DFT results

| Crystal | Space group | Case | Theory | Remark | Result |
|---|---|---|---|---|---|
| an isolated pair of neutral S and Tl atoms | - | lowest electronic state found, spin-unrestricted | scalar-relativistic r2SCAN | - | ⟨S^2⟩ at 0.7 Å separation 0.75; ⟨S^2⟩ at 0.8 Å separation 0.75; ⟨S^2⟩ at 0.9 Å separation 0.75; ⟨S^2⟩ at 1 Å separation 0.76; ⟨S^2⟩ at 1.1 Å separation 0.76; ⟨S^2⟩ at 1.2 Å separation 0.76 |
| RhAl | Pm-3m | antisite disorder, long-range order parameter 0.00, where 1 is ordered and 0 random | r2SCAN on PBEsol geometries | the lattice partly rebuilt itself on relaxing; a cell changed shape, which a film might not allow; not fully relaxed | approx. Rh share of PDOS(EF) 95 %; approx. Al share of PDOS(EF) 5 % |
| (3 NH2 + 1 NH3) per 4 top Al atoms on AlN(0001) | - | tetraisopropoxohafnium adsorbed, 1.00 nm² periodic slab model | HSE06-D3(BJ)//r2SCAN+rVV10 | not checked against measurements; crowded by its periodic images; the polar slab has an unscreened field | molecular adsorption energy (negative if bound) -1.43 eV |
| w-AlN:Yb with Yb at 25% of cation sites | - | unstressed, one Al36Yb12N48 SQS, uniform polarity inversion across the flat-layer hexagonal state | r2SCAN+rVV10 | 4f levels left out | transition-state volume per cation 22.55 Å^3; c/a at the transition state 1.282; calculated band gap (at the transition state) 2.27 eV |
| interstitial H at the Al3Sc(111)/Ru(0001) coincidence interface | - | 0.87 nm² of interface per solute atom, supercell with 3:13 surface cells, rotation angle 16.1°, in-plane strains in Ru of 2.7% and 2.7% | DFT-PBEsol | not checked against measurements; an idealized interface, with no sites tried inside the Ru | energy of the solute at its most stable segregation site minus that at an interstitial site in bulk Al3Sc -0.65 eV |
| AlFI2(a) → AlFI(a) + I(a) on NiAl(110)-Al/Ni | - | - | optB88-vdW//rev-vdW-DF2 | this method puts whole depositions too far uphill; a bond is so stretched that an adsorbate may be little more than its pieces | ΔE of reaction with adsorbates at infinite separation -0.06 eV |
| Al (aluminum) | Fm-3m, No. 225 | - | DFT-r2SCAN | not checked against measurements | area-normalised bulk conductance in the ballistic limit ([011] direction, 300 K) 1.37 ×10¹⁵ S/m² |
| polar dissociation of an isolated NbOCl2 molecule to NbOCl⁺ and Cl⁻ by electron impact | - | - | PBE0-D3(BJ)//ωB97X-D3(BJ) | not checked against measurements | reaction threshold energy from thermochemistry at 0 K 9.19 eV |
| surface-fluorinated α-Al2O3(0001) having 15.3 bridge-bonded F/nm² and then taking up 4.4 HF/nm² | - | in-plane supercell area: 1.37 nm2 | r2SCAN+rVV10 | a rebuilt layer, which a real surface needn't reach | ⟨q_Bader⟩ before modification, lifted surface Al bonded to 3 added F 2.62 e; final mean Bader charge on lifted surface Al with 3 bonds to added F 2.65 e; mean length of the intact back bonds to F before the modification (lifted surface Al bonded to 3 F of the added atoms) 1.757 Å; mean length of the intact back bonds to F after the modification (lifted surface Al bonded to 3 F of the added atoms) 1.830 Å |
| gas-phase ion-pair formation e⁻ + AsHEt → AsEt⁺ + H⁻ + e⁻ | - | - | PBE0-D3(BJ)//ωB97X-D3(BJ) | not checked against measurements | reaction threshold energy from thermochemistry at 0 K 10.70 eV |
| ZnTe (zinc telluride) | F-43m, No. 216 | intrinsic stacking fault (ISF) on (111), electron concentration 10×10²⁰ cm⁻³ | LDA on r2SCAN geometries | not checked against measurements | fault energy per unit area 17.0 mJ/m² |
| a-In-Ga-O (cation ratio In:Ga = 1:1) | - | O atom (bonded to 1 In and 2 Ga at 1.80 to 2.09 Å), defect-free, melt-quenched sample 1 | HSE06 on r2SCAN geometries | such values missed their lab check; a learned potential made the glass | ¹⁷O quadrupole coupling constant (C_Q) 3.09 MHz |
| clean Mo(110) surface | - | reaction [C5H4N]* + Mo(NtBu)2(NMe2)2 → NMe2* + [C5H4N]Mo(NtBu)2(NMe2)* (Mo(NtBu)2(NMe2)2 = bis(tert-butylimido)bis(dimethylamido)molybdenum) at a full inhibitor layer of pyridine (bound by pyridine → C5H4N* + ½ H2; 4.6 per nm²), less one molecule per cell,, 1.54 nm² periodic slab model | r2SCAN+rVV10 | not checked against measurements | ΔE_rxn (separated reactants → adsorbed products) 0.91 eV |
| diamond cubic silicon | Fd-3m, No. 227 | substitutional platinum impurity paired with an interstitial carbon atom, charge +1, spin 1/2, about Cs symmetry, nucleus: Si with 1 C at 1.81 Å, 3 Si at 2.34 to 2.44 Å and 1 Pt at 2.45 Å, 1.81 Å from the atom with the most spin | r2SCAN on HSE06 geometries | the isotropic part lacks core polarization | Fermi-contact hyperfine coupling a for silicon-29 33.3 MHz; anisotropic part b of the silicon-29 hyperfine interaction (where A∥ = a + 2b) -1.54 MHz |
| a-InGaZnO (In:Ga:Zn = 1:1:2) | - | In atom (bonded to 5 O; to 6 O without the defect; 3.28 Å from the defect) at an O vacancy (charge +2; the missing O was bonded to 2 In and 2 Zn; nearest metals Zn at 1.7 Å, In at 2.6 Å, Ga at 3.0 Å, Zn at 3.1 Å and Zn at 3.2 Å) | DFT-r2SCAN | such values missed their lab check, which had only other elements; a learned potential made the glass; includes a lasting rearrangement of the glass | quadrupole coupling constant C_Q of ¹¹⁵In 191 MHz; EFG tensor asymmetry 0.51 |
| the gas-phase reaction Ir(thd)(CO)2 → Ir(CO)2 + thd | - | thd: 2,2,6,6-tetramethyl-3,5-heptanedionato | CCSD(T)//PBE0-D3(BJ) | not checked against measurements; spin-orbit coupling is treated only roughly | bond dissociation enthalpy (BDE) at 298 K 454.6 kJ mol⁻¹ |
| a free-standing (010) film of 4 cation layers cut from polar orthorhombic (Pca21) Hf0.5Zr0.5O2 | - | polar axis c, Hf and Zr in alternate planes, with 2 × (O replaced by 2 F) on each face per 27 Å² cell | one-shot HSE06 on r2SCAN+rVV10 orbitals and geometries | not checked against measurements | ΔE_bulk of the parent phase relative to the m-phase (P21/c) 66.1 meV per cation |
| gas-phase dissociative ionization e⁻ + SnCl(NMe2) → SnCl⁺ + NMe2 + 2 e⁻ | - | - | B2GP-PLYP-D3(BJ)//ωB97X-D3(BJ) | not checked against measurements | reaction threshold energy from thermochemistry at 0 K 9.99 eV |
| RuAl(110)/3C-SiC(111) CSL heterointerface (Si-terminated SiC) with interstitial C | - | solute coverage 1 atom per 1.64 nm², 13:20 coincidence cell, 16.1° rotation, SiC strained 0.8% and -1.3% | DFT-r2SCAN | this method missed its lab check; an idealized interface, with no sites tried inside the SiC; the host has moments that may be an artifact | free-surface minus interface segregation energy per solute atom (Rice-Wang, negative = embrittling), with the solute on the RuAl fracture surface -0.87 eV; change in work of separation per unit area, solute on the RuAl fracture surface -0.09 J m⁻² |
| amorphous In-Ga-Zn oxide (In:Ga:Zn = 1:2:1) | - | In atom (bonded to 6 O; 3.98 Å from the defect) at an O vacancy (charge +2; the missing O was bonded to 2 In and 1 Ga; nearest metals Ga at 2.0 Å, In at 2.0 Å, In at 2.9 Å, In at 3.4 Å and Ga at 3.5 Å) | LAK on r2SCAN geometries | such values missed their lab check, which had only other elements; a learned potential made the glass; includes a lasting rearrangement of the glass | quadrupole coupling constant C_Q of ¹¹⁵In -175 MHz |
| substitutional N at the O site in a-InGaZnO with In:Ga:Zn = 2:3:1 | - | site: O, original coordination: 2 Ga (1.95, 2.12 Å) + 2 In (2.13, 2.30 Å), Fermi level: CBM, reference states: ½N2 and ½O2 | DD-PBE0 | a learned potential made the glass; not checked against measurements, and a related check on crystals missed; a single hole may be bound too weakly; one site in one model | defect formation energy, q = 0 4.78 eV |
| gas-phase reaction BH3(CO) → BH3 + CO | - | - | r2SCAN-D4//PBE0-D3(BJ) | this method missed its lab check | bond dissociation enthalpy (BDE) at 298 K 151.8 kJ mol⁻¹ |
| the gas-phase dissociative electron attachment e⁻ + SiMe2(OiPr) → SiMe(OiPr) + CH3⁻ | - | - | ωB97M-V//ωB97X-D3(BJ) | not checked against measurements | reaction threshold energy from thermochemistry at 0 K 2.02 eV |
| amorphous SiO2 with 4.1 OH per nm² | - | reaction C4H12NOSi* + H* → C4H13NOSi at a full inhibitor layer of bis(dimethylamino)dimethylsilane (bound by SiMe2(NMe2)2 + H* → SiC4H12N* + C2H7N; 2.1 per nm²), 1.45 nm² cell | transition-state theory on optB88-vdW//r2SCAN+rVV10 | r2SCAN+rVV10 missed its lab check on layers' densities and losses; a lower path may exist; one patch of a glass that a learned potential made; the products lie above the transition state; the slab has a lower form | Arrhenius activation energy in the forward direction at 250 °C 1.55 eV; log10(kf/s⁻¹) at 250 °C -2.2 |